{"formula": "CdAsP", "sg": "C2, monoclinic", "xc": "PBEsol", "remark": "without LO-TO splitting", "highest Γ-point phonon frequency [cm-1]": 431}
{"formula": "ScLuO3", "sg": "P-6m2, hexagonal", "xc": "r²SCAN", "remark": "without LO-TO splitting", "highest Γ-point phonon frequency [cm-1]": 707}
{"formula": "MoNbO4", "sg": "P-421m", "xc": "PBEsol", "remark": "without LO-TO splitting", "highest Γ-point phonon frequency [cm-1]": 725}
{"formula": "GaSnSb", "sg": "P-3m1, trigonal", "xc": "MACE-MPA-0 (machine-learned potential)", "remark": "without LO-TO splitting", "highest Γ-point phonon frequency [cm-1]": 204}